DFT results

Compound  Space group  Case  Theory  Remark  Result
tetragonal As1 Fe2 Ni1(110) surface  I-4, #82  12.9 Å thick  DFT-PBEsol  -  density of electronic states g(E) within roughly 0.2 eV on either side of the Fermi level 0.893 states/eV per atom; spin polarisation of the electronic states near the Fermi level -41.67 %; maximum local spin moment 2.597 Bohr magnetons
orthorhombic Ba1 Hg2(110) surface  Imma, #74  10.8 Å thick  DFT-PBEsol  -  density of electronic states g(E) within roughly 0.2 eV on either side of the Fermi level 0.747 states/eV per atom
tetragonal Al1 Zn7(100) surface  I4/mmm, #139  7.7 Å thick  HISS  -  density of electronic states g(E) within roughly 0.2 eV on either side of the Fermi level 0.300 states/eV per atom
tetragonal C3 Hf3 N2 Nb2(001) surface  I4/mmm, #139  11.3 Å thick  HSEsol  -  density of electronic states g(E) within roughly 0.2 eV on either side of the Fermi level 0.277 states/eV per atom
La6RhSn2  P-62m  (10-10) surface, 14.7 Å film  SOGGA  -  density of electronic states g(E) within roughly 0.2 eV on either side of the Fermi level 1.181 states/eV per atom
orthorhombic Ge1 Si2 Ti2 V1  Cmmm, #65  -  DFT (LDA)  -  density of electronic states g(E) within roughly 0.2 eV on either side of the Fermi level 0.642 states/eV per atom
monoclinic Bi2 Ir1  C2/m, #12  -  DFT-r2SCAN  -  density of electronic states g(E) within roughly 0.2 eV on either side of the Fermi level 0.475 states/eV per atom
cubic Co1 Mn1 Ru1 V1(110) surface  F-43m, #216  8.2 Å thick  DFT-PBEsol  doubtful  density of electronic states g(E) within roughly 0.2 eV on either side of the Fermi level 0.977 states/eV per atom; spin polarisation of the electronic states near the Fermi level 19.88 %; maximum local spin moment 3.460 Bohr magnetons
tetragonal Rh2 W1(001) surface  I4<sub>1</sub>/amd, #141  5.7 Å thick  r2SCAN+SOC  -  density of electronic states g(E) within roughly 0.2 eV on either side of the Fermi level 1.024 states/eV per atom
tetragonal B2 La1 N1 Rh2(100) surface  I4/mmm, #139  9.7 Å thick  DFT-PBEsol  -  density of electronic states g(E) within roughly 0.2 eV on either side of the Fermi level 0.303 states/eV per atom
tetragonal Mn1 Sc1 Si1(100) surface  P4/nmm, #129  3.7 Å thick  DFT-HSE06  -  density of electronic states g(E) within roughly 0.2 eV on either side of the Fermi level 0.314 states/eV per atom; spin polarisation of the electronic states near the Fermi level 18.79 %; maximum local spin moment 3.467 Bohr magnetons
tetragonal Sb1 Y2  P4/nmm, #129  -  DFT (LDA)  -  density of electronic states g(E) within roughly 0.2 eV on either side of the Fermi level 0.818 states/eV per atom
cubic Al2 Co1 Cu1  Fm-3m, #225  -  DFT-HSE06  -  density of electronic states g(E) within roughly 0.2 eV on either side of the Fermi level 0.383 states/eV per atom; avg. Fermi velocity v<sub>F</sub> 7.493 10⁵ m/s
monoclinic Hf1 Se2 Te2 Ti1  Cm, #8  -  DFT (LDA)  -  density of electronic states g(E) within roughly 0.2 eV on either side of the Fermi level 0.295 states/eV per atom
In1 La1 Zn2  -  (001)-oriented slab, approximately 8 Å thick, indexed in the unit cell of the ordered structure  DFT-HSE06  -  density of electronic states g(E) within roughly 0.2 eV on either side of the Fermi level 0.536 states/eV per atom
Ge1 Mn1 Y1  -  (001)-oriented slab, about 14 Å thick, orientation given in the ordered crystal's axes, with lanthanum in place of the outermost yttrium  DFT (LDA)  -  density of electronic states g(E) within roughly 0.2 eV on either side of the Fermi level 0.678 states/eV per atom; spin polarisation of the electronic states near the Fermi level -55.07 %; maximum local spin moment 2.365 Bohr magnetons
SrBiAs  Cmcm  (001) surface, 10.8 Å film  HSE12  doubtful  density of electronic states g(E) within roughly 0.2 eV on either side of the Fermi level 0.358 states/eV per atom
tetragonal Al1 Ga1 Ti1(001) surface  I4<sub>1</sub>/amd, #141  6.0 Å thick  DFT-PBEsol  -  density of electronic states g(E) within roughly 0.2 eV on either side of the Fermi level 0.479 states/eV per atom
monoclinic Ge1 Si1 Ti1 Zr1  Pm, #6  -  DFT-PBEsol  -  density of electronic states g(E) within roughly 0.2 eV on either side of the Fermi level 0.355 states/eV per atom
cubic Ir1 Ru1 Sc2(110) surface  Fm-3m, #225  6.7 Å thick  DFT-HSE06  -  density of electronic states g(E) within roughly 0.2 eV on either side of the Fermi level 0.688 states/eV per atom
tetragonal Ba1 Ga2 Ir1 Pt1  P4/nmm, #129  -  DFT-r2SCAN  -  density of electronic states g(E) within roughly 0.2 eV on either side of the Fermi level 0.419 states/eV per atom
In1 N1 Sc2  -  (10-10)-oriented slab, about 14 Å thick, orientation given in the ordered crystal's axes, with thallium in place of the outermost indium  DFT-PBEsol  -  density of electronic states g(E) within roughly 0.2 eV on either side of the Fermi level 0.693 states/eV per atom
tetragonal Fe2 Ni1 Pt3(110) surface  P4/mmm, #123  3.8 Å thick  DFT-HSE06  doubtful: the run may have ended in a false, metastable or unconverged electronic or spin state  density of electronic states g(E) within roughly 0.2 eV on either side of the Fermi level 0.310 states/eV per atom; spin polarisation of the electronic states near the Fermi level -32.13 %; maximum local spin moment 3.676 Bohr magnetons
tetragonal Ag8 Ni1  I4/mmm, #139  -  DFT (LDA)  -  density of electronic states g(E) within roughly 0.2 eV on either side of the Fermi level 0.346 states/eV per atom
hexagonal Ag5 Se1(10-10) surface  P-62m, #189  17.5 Å thick  DFT-r2SCAN  -  density of electronic states g(E) within roughly 0.2 eV on either side of the Fermi level 0.244 states/eV per atom
Nb2In5  -  (100) film, about 10 Å thick  HSEsol  -  density of electronic states g(E) within roughly 0.2 eV on either side of the Fermi level 0.642 states/eV per atom
tetragonal Co1 Ru1 Sc2(110) surface  P4/mmm, #123  11.1 Å thick  DFT-PBEsol  doubtful  density of electronic states g(E) within roughly 0.2 eV on either side of the Fermi level 0.869 states/eV per atom
tetragonal Al5 Pt4 Rh1(110) surface  P4/m, #83  4.8 Å thick  DFT-PBEsol  -  density of electronic states g(E) within roughly 0.2 eV on either side of the Fermi level 0.509 states/eV per atom
trigonal Bi1 Ni1 Te1(11-20) surface  P3m1, #156  4.0 Å thick  DFT-HSE06  doubtful  density of electronic states g(E) within roughly 0.2 eV on either side of the Fermi level 0.551 states/eV per atom
monoclinic Al8 Mo3(100) surface  C2/m, #12  13.5 Å thick  DFT-PBEsol  -  density of electronic states g(E) within roughly 0.2 eV on either side of the Fermi level 0.463 states/eV per atom
tetragonal Ir1 Pd2 Zn5(100) surface  I4/mmm, #139  7.8 Å thick  DFT-PBEsol  doubtful  density of electronic states g(E) within roughly 0.2 eV on either side of the Fermi level 0.446 states/eV per atom
monoclinic Mg2 Pd3 Zn4(010) surface  C2/m, #12  3.9 Å thick  MS-PBEl  -  density of electronic states g(E) within roughly 0.2 eV on either side of the Fermi level 0.386 states/eV per atom